AgCuAu3Sn3 (P3m1, no. 156), biaxial ε_∥ = +1.5%, (10-10) plane | GGA-PBEsol (remark: doubtful) | energy difference ΔE with respect to the unstrained lattice 1.755 meV per atom
TiCo2Al2 (R3m), -3% uniaxial strain along [0001] | EAM (force field) (remark: doubtful: it relaxed to a cell whose proportions differ from the given one's by over 8%) | energy difference ΔE with respect to the unstrained lattice 6.359 meV per atom | uniaxial stress (+ tensile, − compressive) -4.639 GPa
C4H8I4Sn (P-421c), +1% biaxial strain in the (110) plane | optPBE-vdW | energy difference ΔE with respect to the unstrained lattice 0.080 meV per atom | half-trace of the in-plane stress tensor (compression negative) 0.167 GPa
W3MoS8 (Imm2, no. 44), biaxial ε_∥ = -2%, (010) plane | SevenNet-0+D3(BJ) (machine-learned potential) | energy difference ΔE with respect to the unstrained lattice 13.01 meV per atom | half-trace of the in-plane stress tensor (compression negative) -6.195 GPa
TaAsP (P2/c, no. 13), +0.8% [010] uniaxial strain | r²SCAN-L | energy difference ΔE with respect to the unstrained lattice 0.690 meV per atom | uniaxial stress (+ tensile, − compressive) 1.777 GPa
Pd8Sn3 (C2/m, no. 12), +4.5% [100] uniaxial strain | HSE | energy difference ΔE with respect to the unstrained lattice 3.623 meV per atom | uniaxial stress (+ tensile, − compressive) 1.991 GPa
palladium diselenide (Pa-3, no. 205), +2% axial strain along [010] at fixed cross-section | GGA-PBEsol | energy difference ΔE with respect to the unstrained lattice 2.376 meV per atom | uniaxial stress (+ tensile, − compressive) 2.147 GPa
tungsten trioxide (P-421m, no. 113), +3% shear, axes [110] and [001] | r²SCAN | energy difference ΔE with respect to the unstrained lattice 2.492 meV per atom | tangential stress 1.890 GPa
C6H4F8N2O6 (P-1, no. 2), -0.5% [100] uniaxial strain | rVV10 | energy difference ΔE with respect to the unstrained lattice 0.001 meV per atom | uniaxial stress (+ tensile, − compressive) -0.131 GPa
zinc silicate phase II, -3% axial strain along [001] at fixed cross-section | GGA-PBEsol | energy difference ΔE with respect to the unstrained lattice 6.306 meV per atom | uniaxial stress (+ tensile, − compressive) -5.568 GPa
Ga4BPAs4 (Imm2, no. 44), biaxial ε_∥ = +2%, (100) plane | r²SCAN | energy difference ΔE with respect to the unstrained lattice 9.414 meV per atom | half-trace of the in-plane stress tensor (compression negative) 3.621 GPa
zinc oxide (P3m1, no. 156), -2.4% [11-20] uniaxial strain | PET-MAD-S 1.6 (machine-learned potential) | energy difference ΔE with respect to the unstrained lattice 2.317 meV per atom | uniaxial stress (+ tensile, − compressive) -2.703 GPa
4H-germanium carbide, -1.5% [0001] uniaxial strain | MACE-MPA-0 (machine-learned potential) | energy difference ΔE with respect to the unstrained lattice 3.050 meV per atom | uniaxial stress (+ tensile, − compressive) -5.331 GPa
CdZn4Se4Te (R3m, no. 160), biaxial ε_∥ = -1%, (0001) plane | GGA-PBEsol | energy difference ΔE with respect to the unstrained lattice 1.893 meV per atom | half-trace of the in-plane stress tensor (compression negative) -1.114 GPa
Ca2OsBiO6 (R-3, no. 148), biaxial ε_∥ = -2%, (0001) plane | SevenNet-0 (machine-learned potential) | energy difference ΔE with respect to the unstrained lattice 7.785 meV per atom | half-trace of the in-plane stress tensor (compression negative) -4.447 GPa
PtPd2Au (P4/mmm), +1% biaxial strain in the (001) plane | r²SCAN+SOC (remark: doubtful) | energy difference ΔE with respect to the unstrained lattice 1.223 meV per atom
Cd5OTe4 (I-4m2, no. 119), -2.4% [001] uniaxial strain | SevenNet-0+D3(BJ) (machine-learned potential) (remark: doubtful: it relaxed to a cell whose proportions differ from the given one's by over 8%) | energy difference ΔE with respect to the unstrained lattice 0.863 meV per atom | uniaxial stress (+ tensile, − compressive) -0.363 GPa
ZrPt4S7Se3 (P3m1, no. 156), biaxial ε_∥ = -0.8%, (0001) plane | r²SCAN+rVV10 | energy difference ΔE with respect to the unstrained lattice 1.590 meV per atom | half-trace of the in-plane stress tensor (compression negative) -1.587 GPa
LuPdAl (Pnma, no. 62), +3% axial strain along [001] at fixed cross-section | PET-OMAD-S (machine-learned potential) | energy difference ΔE with respect to the unstrained lattice 7.849 meV per atom | uniaxial stress (+ tensile, − compressive) 4.279 GPa
Mn2Ru5RhGa4 (Cm, no. 8), biaxial ε_∥ = +3%, (010) plane | CHGNet 0.3.0 (machine-learned potential) (remark: not the ground state) | energy difference ΔE with respect to the unstrained lattice 10.18 meV per atom | half-trace of the in-plane stress tensor (compression negative) 3.951 GPa
Ba2RhPdSn4 (Amm2, no. 38), biaxial ε_∥ = -1.5%, (100) plane | SevenNet-0 (machine-learned potential) (remark: doubtful: it relaxed to a cell whose proportions differ from the given one's by over 8%) | energy difference ΔE with respect to the unstrained lattice 1.499 meV per atom | half-trace of the in-plane stress tensor (compression negative) -0.589 GPa
Zr2SiC (P63/mmc), +1% biaxial strain in the (0001) plane | MACE-MPA-0 (machine-learned potential) | energy difference ΔE with respect to the unstrained lattice 2.827 meV per atom | half-trace of the in-plane stress tensor (compression negative) 2.739 GPa
A15 trimolybdenum silicide (Pm-3n, no. 223), biaxial ε_∥ = +3%, (001) plane | PET-OMAD-S (machine-learned potential) | energy difference ΔE with respect to the unstrained lattice 41.06 meV per atom | half-trace of the in-plane stress tensor (compression negative) 14.49 GPa
BaRhSO6 (P312, no. 149), +0.75% shear, axes [0001] and [11-20] | PET-OMat-S (machine-learned potential) | energy difference ΔE with respect to the unstrained lattice 0.051 meV per atom | tangential stress 0.204 GPa